Compound & Case & Functional & Remark & Vacancy exchange barrier with a neighboring Ti vacancy [eV] \\
\hline
Ge on Ti's site in amorphous TiB2 & mean over sites & r2SCAN meta-GGA & not checked against measurements; a learned potential made the glass; some hops end in hardly any well; other atoms move most in some hops; sites were chosen for an easy hop of the host's atom & 0.78 \\
amorphous TiSi with one Ti atom replaced by B & averaged over sites & PBEsol on r2SCAN geometries & not checked against measurements; a learned potential made the glass; sites were chosen for an easy hop of the host's atom & 1.08 \\